First-principles data

According to DFT (PBEsol), Ta₂TiVGe₄ (P2/m) has a mean distance from the Ge site to its 6 nearest neighbours of 2.565 Å.
According to DFT (PBEsol), a sheet of PbSe (-1% biaxial strain in its plane) has a calculated smallest direct gap of 1.055 eV.
At the r2SCAN+D3(BJ) level, Sb₄S₃Te₃ (C2/m) (at 3 GPa) shows a volume of 27 Å³ per atom.
At the PBE+SOC level, TiNbC (P3m1) shows a density of states within about 0.2 eV of the Fermi level of 1.017 states/eV per atom and a mean Fermi velocity of 2.498 10⁵ m/s.
At the DFT (PBEsol) level, HgZn3S3Se (P3m1) (remark: doubtful: the gap is so narrow that the bands may be crossed or inverted) shows a calculated smallest direct gap of 0.141 eV.
According to PBE0, STO (P6₃/mmc) ((0001) in-plane biaxial strain of +1.2%) has a calculated band gap of 4.0 eV. In the lab, SrTiO3 (perovskite) shows a band gap of 3.2 eV (n-type anode, band-gap light photon energy).
According to DFT-LDA, fluorite-type magnesium fluoride has a mean electron mass of 0.50 electron masses.
According to DFT (PBE), Mg2SnGeO6 (R3) (+1% biaxial strain in the (0001) plane) has a volume of 11 Å³ per atom.
According to HSE06 hybrid DFT, a freestanding sheet of AlBP₂ has an electron affinity of 3.3 eV.
According to r2SCAN meta-GGA, palladium diantimonide (C2/c) (remark: doubtful: the gap is so narrow that the bands may be crossed or inverted) has a calculated smallest direct gap of 0.240 eV.
According to DFT-LDA, SnSi₄C₅ (Imm2) (remark: doubtful: it includes the strain energy of another functional's geometry) has an energy of formation of 0.0 eV per atom.
At the PET-OMAD-S (machine-learned potential) level, FeBi₂S₄ (Pnma) (at 3 GPa) shows a volume of 19 Å³ per atom.
At the DFT (PBEsol) level, NaLaHf₂O₆ (P4/mmm) (remark: doubtful) shows a hole mass (harmonic mean over directions) of 1.657 m_e.
At the DFT (PBEsol) level, Ba₂HfZrO₆ (P4/mmm) ((110) in-plane biaxial strain of -2.4%) shows a mean electron mass of 0.46 electron masses.
At the DFT (PBE) level, MgMn₄Ge (Pmc2₁) shows a largest spin moment on one atom of 2.890 μB.
According to DFT-LDA, monoclinic KO₃Cl has a mean electron mass of 1.68 electron masses.
According to PET-MAD-S 1.6+D3(BJ) (machine-learned potential), WSTe (P6̄m2) ((0001) in-plane biaxial strain of -1.2%) has a lowest optical phonon at the zone centre (negative if imaginary) of 26.57 cm⁻¹.
According to DFT (PBE), SnO2 (C2/c) (remark: doubtful) has a hole mass (harmonic mean over directions) of 1.438 m_e.
According to SevenNet-l3i5 (machine-learned potential), SnGe₂S₃ (P3̄m1) has a lowest optical phonon at the zone centre (negative if imaginary) of -109.5 cm⁻¹.
According to WC, Pt₄Pd (R3̄m) ((0001) in-plane biaxial strain of +1.6%) has a density of states within about 0.2 eV of the Fermi level of 1.887 states/eV per atom.
According to AM05, gamma-silicon nitride (Fd3̄m) (remark: doubtful: it includes the strain energy of another functional's geometry) has an energy relative to the P63/m structure of 69.65 meV/atom.
According to DFT (PBEsol), a freestanding sheet of tungsten ditelluride (biaxial strain ε∥ = +2%) has a mean distance to the nearest neighbour of 2.742 Å, a height between the outermost atoms of 4.117 Å, a shortest distance from W to its first shell of neighbours of 2.700 Å and a longest distance from W to its first shell of neighbours of 2.873 Å.
At the DFT (PBEsol) level, Co₂Ni₂SiGe₃ (Pm) ((001) biaxial strain, ε∥ = +1.6%, ε⊥ = 0) shows a mean distance to the nearest neighbour of 2.318 Å, a shortest distance from Co to its first shell of neighbours of 2.346 Å and a longest distance from Co to its first shell of neighbours of 2.861 Å.
At the DFT (PBEsol) level, BiSb₃Se₂Te₄ (Imm2) (at 1.5 GPa) shows a density of states within about 0.2 eV of the Fermi level of 0.589 states/eV per atom.